* Ti<sub>3</sub>Ni<sub>3</sub>PtP<sub>4</sub> (space group Cm): DFT (PBEsol) hole mass (harmonic mean over directions) 1.272 m_e
* KSbBr<sub>4</sub> (space group C2/m): PBEsol+D3 volume 31.8 Å³ per atom